DFT results

compound  case  method  Rh(4d) character of the attached electron's orbital at the anion's equilibrium geometry [%]  Rh(5s) character of the attached electron's orbital at the anion's equilibrium geometry [%]  root-mean-square orbital radius r_rms of the excess electron (relaxed anion) [angstrom]
gaseous Rh(hfac)(CO)  name: carbonyl(hexafluoroacetylacetonato)rhodium  ωB97M-V//ωB97X-D3(BJ)  81  16  1.2